First-principles data

Crystal	Space group	System	Method	Computed band gap [eV]
InAl3As3P	Amm2	+1.5% shear strain between [100] and [001]	r²SCAN	1.39
monoclinic Ag₂ZnSiSSe₃	Cm	(001) in-plane biaxial strain of +1.2%	GW (G₀W₀@r2SCAN)	1.87